B3LYP-D4/C-PCM with no outer waters gives [Fe(NH3)5(H2O)]3+ (solvent: water) (octahedral, doublet) a shortest bond length from Fe to ammonia of 1.979 Å, a longest bond length from Fe to ammonia of 2.008 Å and a Fe–OH2 bond length of 1.983 Å.
HSE06 predicts that the H-H pair (H_{i}–H_{i}) in h-BN (at the measured lattice, charge -1, spin 1/2, about C2h symmetry, nucleus: H with 1 H at 0.97 Å and 1 B at 1.41 Å, part of the defect and with the most spin, mean of 2 alike) (remark: this charge is never the stable one) has a ¹H A-tensor principal component of least magnitude of 276 MHz, an intermediate-magnitude principal value of the ¹H hyperfine tensor of 281 MHz and a largest-magnitude principal value of the ¹H hyperfine tensor of 339 MHz.
scalar-relativistic r²SCAN gives an isolated neutral He–Ga atom pair (lowest electronic state found, classical scattering by the repulsive part of the potential, by centre-of-mass energy) (remark: not checked against measurements) a momentum-transfer cross section at 100 eV of 1.30 Å², a momentum-transfer cross section at 300 eV of 0.609 Å², a momentum-transfer cross section at 1000 eV of 0.234 Å² and a momentum-transfer cross section at 3000 eV of 0.0851 Å².
scalar-relativistic Hartree-Fock predicts that an isolated neutral Cl–Xe atom pair (lowest electronic state found, head-on collision, by centre-of-mass energy) (remark: not checked against measurements) has an internuclear separation at closest approach for E = 1000 eV of 0.596 Å and an internuclear separation at closest approach for E = 3000 eV of 0.4002 Å.
r²SCAN+rVV10 predicts that wurtzite AlN with 8.33% Mg and 8.33% Ti on the cation sublattice ((0001) film at -3% biaxial strain, one quasi-random Al40Mg4Ti4N48 cell, single domain) (remark: not checked against measurements) has a piezoelectric coefficient e33 of 1.18 C m⁻², a piezoelectric coefficient e31 of -0.76 C m⁻², a piezoelectric coefficient e15 of -0.48 C m⁻² and an effective thin-film piezoelectric coefficient e31,f of -1.12 C m⁻².
HSE06 ΔSCF on r²SCAN geometries gives an O atom (neighbours Ga at 1.81 Å (which has 4 O), In at 2.10 Å (5 O), In at 2.18 Å (5 O), In at 2.61 Å (6 O)) in amorphous oxide with a metal composition of In:Ga:Zn = 3:2:1 (defect-free, quenched sample 1) (remark: not checked against measurements; a learned potential made the glass) an O 1s chemical shift in binding energy, referenced to the average of all O sites in the defect-free film of 0.16 eV.
r²SCAN molecular dynamics predicts that the recoil ejection of Hf from the surface of fluorinated monoclinic HfO2(001), with 7.6 bridging F per nm² (kick along the outward normal to the Hf atom, which has 4 Hf-O and 2 Hf-F bonds to the surface and lies 1.13 Å below the highest atom, 1.06 nm² cell at 0 K, one trajectory after a recoil of 17.35 eV) (remark: may be off, as the trajectory didn't conserve energy well) has a rise in potential energy 13.72 fs into the simulation of 2.18 eV, a rise in potential energy 25.44 fs into the simulation of 3.91 eV, a rise in potential energy 41.09 fs into the simulation of 5.84 eV, a rise in potential energy 58.63 fs into the simulation of 7.76 eV, a rise in potential energy 76.63 fs into the simulation of 9.80 eV and a rise in potential energy 103.55 fs into the simulation of 10.63 eV.
harmonic transition-state theory on RPBE//rev-vdW-DF2 gives the reaction of adsorbed Ta(CH3)Br4 with adsorbed H to form adsorbed TaBr4 and adsorbed CH4 on the Al-terminated (110) facet of Al3Ta (remark: a lower minimum lies just before the saddle) a base-10 logarithm of the per-site forward rate constant in s⁻¹ at 200 °C and unit coverages of 6.6, a base-10 logarithm of the per-site forward rate constant in s⁻¹ at 300 °C and unit coverages of 7.7 and a base-10 logarithm of the per-site forward rate constant in s⁻¹ at 400 °C and unit coverages of 8.4.
r2SCAN predicts that one F atom replacing one O atom in amorphous In-Ga oxide (In:Ga atomic ratio 3:1) (mean over sites) (remark: a learned potential made the glass; not checked against measurements; the sites that gave a value needn't be typical) has an O vacancy filling energy relative to ½F2 (q = 0 empty, q = +1 filled, EF at the CBM, negative if exothermic) of -4.96 eV.
r²SCAN on r²SCAN+rVV10 geometries predicts that intact adsorbed NMe3 on low-cristobalite SiO2 (101) facet terminated by single silanols at 4.9/nm² (coverage 0.61 per nm²) has an E_vac(with adsorbate) − E_vac(without adsorbate) of -0.52 eV.
CCSD(T)//ωB97X-D3(BJ) gives the gas-phase protolysis Ir(CH2CHCH2)(CO)3 + HI → IrI(CO)3 + CH3CHCH2 (remark: the same calculation in ωB97M-V missed its lab check on transition metals' reaction enthalpies) a ΔHr(T = 298 K) of -89.1 kJ/mol.
HSE06 on r²SCAN geometries predicts that the recoil ejection of F from the surface of Si0.5Ge0.5(100)-(2×1), with one H on each dimer atom, then modified (added HF: 4.9 per nm²) (kick along the outward normal to the F atom, which has 1 F-Si bond to the surface and is outermost, 1.22 nm² cell at 0 K) (remark: not checked against measurements) has an energy cost of removing a neutral fluorine atom with all atomic positions fixed of 6.61 eV.